Simulation summary

We ran r²SCAN+U on CuEuO₇P₂ (P1̄, triclinic) and found that its computed band gap in the semiconducting spin channel is 5.03 eV.
We ran r2SCAN on Na₃TlF₇ (sodium thallium fluoride) (Cm, monoclinic) and found that its computed band gap in the semiconducting spin channel is 4.35 eV.
When Mn₂AuI₈ (manganese gold iodide) (C2/m, monoclinic) is calculated with r²SCAN+U+rVV10, the computed band gap in the semiconducting spin channel is 1.01 eV.
We ran r²SCAN+U on CoO₆RhTe (P3̄1c, trigonal) and found that its computed band gap in the semiconducting spin channel is 2.58 eV.
When Cr3(P2O7)2 (P21/c) is calculated with r²SCAN+U, the computed band gap in the semiconducting spin channel is 4.59 eV.
When Na2ZnF5 (Immm) is calculated with r2SCAN, the computed band gap in the semiconducting spin channel is 6.57 eV.
We ran r2SCAN on CoMn2Ti2S8 (C2/m) and found that its computed band gap in the semiconducting spin channel is 0.60 eV.
When CsCu₂F₄ (cesium copper fluoride) (I4₁/a, tetragonal) is calculated with r2SCAN, the computed band gap in the semiconducting spin channel is 2.02 eV.
We ran r²SCAN+U on AgNiPdO4 (Imma) and found that its computed band gap in the semiconducting spin channel is 1.02 eV.
When Cs₃Rb₂IrO₆ (cesium rubidium iridium oxide) (C2/m, monoclinic) is calculated with r2SCAN, the computed band gap in the semiconducting spin channel is 1.14 eV.
When NaTl3Mn2Cl9 (P-3m1) is calculated with r²SCAN+U+rVV10, the computed band gap in the semiconducting spin channel is 4.31 eV.
When YbV₄O₈ (ytterbium vanadium oxide) (P2₁/c, monoclinic) is calculated with r²SCAN+U, the computed band gap in the semiconducting spin channel is 2.96 eV.